Simulation summary

We ran RPBE on atomic I adsorbed on clean Cu(111) (coverage 1.14 per nm²) and found that its shortest interfacial I-Cu bond, adsorbate I to substrate Cu is 2.73 Å.